GGA-PBEsol gives the band of the Si-O stretch of OH bonded to Si (mixed with the bend of OH bonded to Si; motion of the slab's own bonds; 8 modes per cell) at the reacting site before the step O-H* + HfI4 → O-HfI3* + HI on Q³ α-cristobalite SiO₂(101) surface (4.9 SiOH nm⁻²) (A_cell = 1.6 nm²) (remark: such values missed their lab check in r2SCAN+rVV10) an intensity-weighted mean harmonic frequency of 910 1/cm.